Calculated properties

According to DFT (r2SCAN), an In atom (neighbours O at 2.07, 2.10, 2.11, 2.16 and 2.17 Å; nearest metal Zn at 3.01 Å; 4.92 Å from the defect) at an O vacancy (charge +1; the missing O was bonded to 2 In and 1 Ga; nearest metals Ga at 1.7 Å, In at 1.9 Å, In at 2.4 Å, Zn at 3.2 Å and Zn at 3.3 Å) in amorphous InGaZnO4 (cooled at 3 K/ps) (remark: a learned potential made the glass; this form is never the stable one in HSE06) has a site-projected s spin magnetisation (PAW sphere) of 0.001 electrons, a p component of the local spin magnetization in the PAW sphere of 0.003 electrons and a d-projected spin population within the atomic PAW sphere of 0.002 electrons.